(0001)-oriented crystalline SiO2 (α-quartz) with 9.7 geminal surface hydroxyls per nm², surface O atom (bonded to H and Si, and to Al of the adsorbate; donating an H bond to O; 0.1 Å above the adsorbate-free surface's top heavy atom) beside intact adsorbed AlCl3, adsorbed at a surface density of 0.70 × 10¹⁴ per cm²; r²SCAN+rVV10; O-H bond distance: 1.01 Å; O-Si bond distance: 1.69 Å; d(O–Al_ads): 1.86 Å; H···O hydrogen-bond length (as donor): 1.71 Å